DFT results

## orthorhombic Mg2GeO4(010) slab (space group Pbam), slab thickness = 9.0 Å
HSE06 results
calculated band gap E_g: 5.07 eV
experimental value: Mg2GeO4 (spinel, Fd-3m): optical gap = 5.1 eV (film, spectroscopic ellipsometry)